At the DFT-r2SCAN level, an O atom (bonded to 1 In, 1 Ga and 1 Zn; 2.77 Å from the defect) at an O vacancy holding one H (charge +1; as H on metal; the missing O was bonded to 2 Ga and 2 Zn; nearest metals Ga at 1.8 Å, Ga at 1.9 Å, Zn at 2.6 Å, Zn at 3.3 Å and Zn at 3.6 Å) in a-InGaZnO4 at a low density of 5.24 g/cm³ (remark: such values missed their lab check; a learned potential made the glass) shows a quadrupole coupling C_Q of ¹⁷O of 4.68 MHz and a field-gradient asymmetry η of 0.79.
According to LAK on r²SCAN geometries, an O atom (bonded to 1 Ga and 3 Zn; 3.88 Å from the defect) at interstitial H (charge +1; as a hydroxyl; nearest metals Zn at 2.3 Å, Ga at 2.5 Å, Zn at 2.5 Å, In at 2.6 Å and Zn at 2.9 Å) in amorphous In-Ga-Zn oxide (In:Ga:Zn = 1:1:4) (remark: such values missed their lab check; a learned potential made the glass; includes a lasting rearrangement of the glass) has a quadrupole coupling C_Q of ¹⁷O of -2.85 MHz.
According to HSE06 on r²SCAN geometries, an O atom (bonded to 2 In and 1 Ga; 2.47 Å from the defect) at an O vacancy (charge 0; the missing O was bonded to 1 In and 2 Ga; nearest metals Ga at 1.6 Å, Ga at 1.6 Å, In at 2.1 Å, Zn at 3.2 Å and In at 3.2 Å) in amorphous In-Ga-Zn oxide (In:Ga:Zn = 2:1:1) (remark: such values missed their lab check; a learned potential made the glass) has a quadrupole coupling C_Q of ¹⁷O of 5.44 MHz.
According to HSE06 on r²SCAN geometries, an O atom (bonded to 1 In and 2 Ga at 1.84 to 2.19 Å) in amorphous In-Ga-Zn-O (In:Ga:Zn = 3:1:1) (defect-free, quenched sample 2) (remark: such values missed their lab check; a learned potential made the glass) has a quadrupole coupling C_Q of ¹⁷O of 3.94 MHz.
According to LAK on r²SCAN geometries, an O atom (bonded to 3 Ga; 3.83 Å from the defect) at an O vacancy holding one H (charge +1; as H on metal; the missing O was bonded to 3 Ga; nearest metals Ga at 1.7 Å, Ga at 2.0 Å, Ga at 2.0 Å, Ga at 2.9 Å and Ga at 3.1 Å) in glassy Ga2O3 (remark: such values missed their lab check; a learned potential made the glass) has a quadrupole coupling C_Q of ¹⁷O of 4.41 MHz.